Computed values

Within PBE, rhombohedral Cs4PbCTe (R3m, No. 160) is found to have a ΔH_f of 0.0 eV atom⁻¹.
MgCdSn2O6 (R3) was studied in LDA (remark: doubtful: it includes the strain energy of another functional's geometry), where its ΔH_f equals -2.1 eV atom⁻¹.
Within r²SCAN, tetragonal FeGa2Se4 (I-42m, No. 121) (remark: doubtful: it includes the strain energy of another functional's geometry) is found to have a ΔH_f of -0.6 eV atom⁻¹.
rhombohedral PbC (R-3m, No. 166) was studied in AM05, where its ΔH_f equals 1.1 eV atom⁻¹.
Within LDA, trigonal Sc2Ge2Te5 (P-3m1, No. 164) (remark: doubtful: it includes the strain energy of another functional's geometry) is found to have a ΔH_f of -0.6 eV atom⁻¹.
rhombohedral MnSnCl6 (R3, No. 146) was studied in MACE-MPA-0 (machine-learned potential) (remark: doubtful: it includes the strain energy of another functional's geometry), where its ΔH_f equals -1.1 eV atom⁻¹.
MgCuF4 (Cmmm) was studied in revTPSS (remark: doubtful: it includes the strain energy of another functional's geometry), where its ΔH_f equals -2.5 eV atom⁻¹.
Within PW91, rhombohedral NaLiNb2O6 (R3, No. 146) (remark: doubtful: it includes the strain energy of another functional's geometry) is found to have a ΔH_f of -2.6 eV atom⁻¹.
monoclinic Na2H2OS (Pm, No. 6) was studied in PBE, where its ΔH_f equals -1.0 eV atom⁻¹.
RhCu2Al3 (Fmm2) was studied in r²SCAN, where its ΔH_f equals -0.3 eV atom⁻¹.
EuCdSTe (R3m) was studied in PBE, where its ΔH_f equals -1.1 eV atom⁻¹.
Within PBEsol, tetragonal In2AlNSb2 (I-4m2, No. 119) is found to have a ΔH_f of 0.2 eV atom⁻¹.
InGaAlAs3 (Imm2) was studied in PBEsol+D3(BJ) (remark: doubtful: it includes the strain energy of another functional's geometry), where its ΔH_f equals -0.2 eV atom⁻¹.
tetragonal Sr2ZrHfO6 (P4/mmm, No. 123) was studied in optB88-vdW (remark: doubtful: it includes the strain energy of another functional's geometry), where its ΔH_f equals -3.7 eV atom⁻¹.
Within PBE, orthorhombic HfZrNiSi4 (Cmcm, No. 63) is found to have a ΔH_f of -0.6 eV atom⁻¹.
Within BLYP, orthorhombic VNbO2Se2 (Cmmm, No. 65) (remark: doubtful: it includes the strain energy of another functional's geometry) is found to have a ΔH_f of -1.4 eV atom⁻¹.